LiPdH₂ [I4₁/amd, no. 141] by r²SCAN -> bulk modulus 91 GPa
Cu(NO3)2 [Pbca] by r²SCAN+U+rVV10 -> bulk modulus 41 GPa
Nb₂AuN [Cmcm, no. 63] by PBEsol -> bulk modulus 233 GPa
As₂O₅ [C2/c, no. 15] by r²SCAN -> bulk modulus 113 GPa; vs measured: As2O5 (P212121): bulk modulus = 78.1 GPa
Y₆ThSe₈ [Cmmm, no. 65] by r²SCAN -> bulk modulus 72 GPa
CsHf₁₀RhZn₃Bi₄ [P4mm, no. 99] by r²SCAN+rVV10 -> bulk modulus 61 GPa
HgCd2ZnTe4 [P-4m2] by r²SCAN+rVV10 -> bulk modulus 45 GPa
BaLaScRuSiO3 [P4/nmm] by PBEsol -> bulk modulus 124 GPa
Fe8SiO3(PO4)(P2O7)3 [P1] by r²SCAN+U -> bulk modulus 126 GPa
BaScSbS [P4/nmm, no. 129] by r²SCAN+rVV10 -> bulk modulus 54 GPa
ZnP₆ON₁₀ [C2/m, no. 12] by r²SCAN+rVV10 -> bulk modulus 179 GPa
Ni5Cu6Ga [P63] by r²SCAN -> bulk modulus 185 GPa
La₂MgSiN₄ [P2₁/m, no. 11] by r²SCAN+rVV10 -> bulk modulus 142 GPa
Sc₈InSe₆S₆ [P3̄m1, no. 164] by r²SCAN -> bulk modulus 25 GPa
Na₂MgCl₄ [Imma, no. 74] by r²SCAN+rVV10 -> bulk modulus 28 GPa
MgTi2N3 [P-3m1] by PBEsol -> bulk modulus 238 GPa